Crystal, Space group, Functional, Remark, Mean distance from Al to its 12 nearest neighbours [Å]
Fe₆AlInC₂, "Fm-3m, no. 225", PBEsol, doubtful, 2.659